Computed values

| crystal | theory | remark | thermochemical threshold energy at 0 K [eV] |
|---|---|---|---|
| free-electron attachment to vapor-phase ZnCl$_{2}$(OH$_{2}$) releasing one chlorine atom and leaving ZnCl(OH$_{2}$)⁻ as a loosely bound adduct of its fragments | CCSD(T)//ωB97X-D3(BJ) | not checked against measurements | 2.46 |
| electron-induced dipolar dissociation of gaseous NiF(OH) into F⁻ and Ni(OH)⁺ | PBE0-D3(BJ)//ωB97X-D3(BJ) | not checked against measurements | 10.15 |